[r2SCAN on r2SCAN+rVV10 geometries] bare m-HfO2(001) surface, O atom (bonded to H and C, and to Hf of the surface; donating an H bond to O) of intact adsorbed HCOOH, areal coverage of 0.95 per square nanometer (remark: the surface is metastable, as it has a lower form; at best metastable, as a reacted form is lower; a bond of the surface opens): ground-state Bader charge of O = -1.22 e, Bader charge on O in the core-hole state, including the charge of the hole = -0.94 e, extra electrons in the adsorbate's Bader volumes with the core hole relative to the ground state (overestimate of charge transfer) = 0.30